DFT results

## Hf$_6$Re$_2$WPt$_3$ [Cmmm, #65]
SCAN results
remark: doubtful: it includes the strain energy of another functional's geometry
enthalpy of formation: -0.87 eV/atom

## Hg2PCl2 [C2/m]
hybrid DFT (HSE06) results
calculated largest energy gap near the Fermi level: 2.520 eV
calculated gap between the highest occupied and lowest unoccupied levels: 2.520 eV